First-principles data

We ran HSEsol on SnPb2GeSe2S2 in No. 6 (remark: doubtful: it includes the strain energy of another functional's geometry) and found that its alloy formation enthalpy from the Pm parent compounds SnGe3Se2S2 and SnPb3Se2S2 is -5.866 meV per atom.

When a neutral Sb vacancy (site 2 of 2) in GeBi2Sb2Te7 in P3m1 (36-atom cell, from the pure elements) is calculated with DFT-LDA (remark: doubtful: it includes the strain energy of another functional's geometry), the defect formation energy is 2.24 eV.

When a substitutional In impurity at the Zn site in Mg4ZnO5 in No. 87 (1 in 4) is calculated with DFT (PBE), the a-axis length is 6.837 Å, the cell parameter along the c axis is 4.305 Å, the mean distance between the dopant and its 6 nearest neighbours is 2.247 Å and the relative change in volume per atom is 3.415 %.

We ran LAK on a substitutional P impurity at the C site in PbGeCSi in No. 160 (25% P) and found that its density of states within about 0.4 eV of the Fermi energy is 0.162 states/eV per atom.